Simulation summary

PdN$_{2}$F$_{14}$ (I4/m), +4.5% (001) biaxial strain
functional: LDA
energy relative to the unstrained structure: 4.484 meV per atom
average of the two in-plane principal stresses (tension taken as positive): 1.617 GPa

Na$_{2}$AuGaF$_{6}$ (C2/m), -0.5% (100) biaxial strain
functional: PBEsol
energy relative to the unstrained structure: 0.286 meV per atom
average of the two in-plane principal stresses (tension taken as positive): -0.236 GPa